Computed values

## hydrogenated amorphous SiCN with 21 atomic percent hydrogen (simulated as Si46N32C26H28), reaction Si-H + H2O → Si-OH + H2 of one molecule with one Si-H bond, at one 1.49 Å bond picked for a low transition state, with the attacked Si bonded to 1 H, 1 N and 2 C, and the leaving H to 1 Si, in the product
r²SCAN+rVV10 results
remark: the glass is a bond-switching model
distance between the attacked Si and the O of the molecule: 1.69 Å